Calculated properties

LAK on r²SCAN geometries predicts that an O atom (bonded to 1 Ga and 2 Zn; 1.95 Å from the defect) at interstitial H (charge +1; as a hydroxyl; nearest metals Zn at 2.4 Å, Zn at 2.5 Å, Ga at 2.6 Å, Zn at 2.7 Å and Ga at 3.0 Å) in amorphous Ga-Zn oxide (Ga:Zn = 2:1) (remark: such values missed their lab check; a learned potential made the glass; includes a lasting rearrangement of the glass) has a ¹⁷O C_Q of 3.49 MHz.

HSE06 ΔSCF on r²SCAN+rVV10 geometries predicts that a surface Ga atom (bonded to 4 O, and to N of the adsorbate; 0.8 Å below the adsorbate-free surface's top heavy atom) beside intact adsorbed Hf(NEtMe)4 on a-InGaZnO4 (6.9 OH/nm²) (coverage 0.43 per nm²) (remark: its lab check passed, but had no case like this; one small patch, and a learned potential made the glass; the surface is metastable, as it has a lower form; at best metastable, as a reacted form is lower) has a Ga 2p3/2 CLS relative to the substrate component of 0.07 eV.

DD-PBE0 on HSE06 geometries predicts that Mg on B's site next to Mg on B's site in h-BN (P63/mmc) (at the measured lattice, charge -1, spin 1/2, about C1 symmetry, nucleus: Mg with 4 N at 1.92 to 2.27 Å, part of the defect, 1.92 Å from the atom with the most spin) (remark: this charge is never the stable one) has a site spin magnetisation (Voronoi-cell integration) of 0.015 electrons.

HISS gives a Ga-site vacancy near the interface of Al2O3 on GaAs(001) terminated by Ga (6.1 Å into the GaAs from interface 1, the upper cation-terminated (001) face of GaAs against Al2O3, at a site bonded to 4 As) (remark: one site in one model; shallow levels aren't counted; the defect moves or rebonds away from this site) an energetically favoured charge state with EF at the top of the GaAs valence band of 1 e and a stable charge q at the GaAs conduction-band edge Fermi level position of -3 e.

r²SCAN+rVV10 gives the reaction NH3(g) + C2H5* → NH2* + C2H6(g) (exchange with a surface group; the molecule's H atom bonds to the surface group's C atom, and the rest of the molecule stays on the surface) at a surface In atom on otherwise H-covered InN(0001) (H on three top atoms in four, a neighbouring In bears H, 1.30 nm² cell) a Bader charge of the reacting C atom at the transition state of -0.37 e, a Bader charge of the reacting N atom at the transition state of -1.21 e and a Bader charge of the reacting H atom at the transition state of 0.34 e.

r2SCAN meta-GGA gives mode I cleavage on (100) in AlN (aluminium nitride) (F-43m) (cut between atomic planes 1.09 Å apart, with N outermost on one side and Al on the other) (remark: may depend on the slab's thickness) an unrelaxed W_sep at large separation of 11.722 J m-2.

r2SCAN meta-GGA predicts that Mn replacing Mo at the (211) twin in C11b-structured MoSi2 (substituting on the most open Mo site, one solute atom per 0.85 nm²) (remark: not checked against measurements) has a segregation energy relative to a substitutional site in bulk MoSi2 (negative = favorable segregation) of -0.17 eV.

LAK on r²SCAN geometries predicts that an O atom (bonded to 3 Ga at 1.89 to 1.97 Å) in amorphous-phase Ga2O3 (defect-free, quenched sample 6) (remark: such values missed their lab check; a learned potential made the glass) has a ¹⁷O C_Q of 4.31 MHz.

r2SCAN meta-GGA predicts that an O atom (bonded to 1 In, 1 Ga and 1 Zn; 2.65 Å from the defect) at interstitial H (charge -1; as H on metal; nearest metals In at 1.8 Å, Ga at 2.5 Å, Zn at 2.7 Å, In at 3.0 Å and Ga at 3.1 Å) in amorphous In-Ga-Zn-O (In:Ga:Zn = 3:2:1) (remark: such values missed their lab check; a learned potential made the glass; usually not the lowest form at this charge) has a ¹⁷O C_Q of 5.32 MHz and an electric-field-gradient (EFG) asymmetry η of 0.09.

r²SCAN on r²SCAN+rVV10 geometries predicts that a C atom (in C8H24MoN4; bonded to 3 H and N; one of 8 alike) of reacted Mo(NMe2)4 (inserted into a surface Si-O bond) on amorphous SiO2 with 4.1 F per nm² (coverage 0.69 per nm²) (remark: one small patch, and a learned potential made the glass; the surface is metastable, as it has a lower form; other products may be lower) has a ground-state Bader charge of C of 0.39 e, a final-state Bader charge of C, including the core-hole charge of -0.73 e, a Bader electrons gained by the adsorbate upon core-hole creation (overestimates the charge transfer) of 0.09 and a max–min spread in initial-state C 1s chemical shifts among like atoms of 0.96 eV.

r²SCAN+rVV10 on r²SCAN geometries predicts that cleavage on the (001) plane of BaTiO3 (P4mm) (tetragonal perovskite structure, cut between atomic planes 1.97 Å apart, with O outermost on one side and Ba on the other) (remark: not checked against measurements; in r2SCAN the structure is unstable, or nearly so, even before it's strained) has a critical stress σc for rigid cleavage, estimated at the r²SCAN peak-stress opening of 14.8 GPa.

r²SCAN on r²SCAN+rVV10 geometries predicts that reacted SiF2 (turned into F2HOSi (with OH from the slab, on Si)) on Si(100)-(2×1) slab with one OH at the same end of every dimer in a row and one H at the opposite end (coverage 0.85 per nm²) (remark: the surface is metastable, as it has a lower form; other products may be lower) has a vacuum-level shift upon adsorption (vs. the adsorbate-free surface) of 0.54 eV.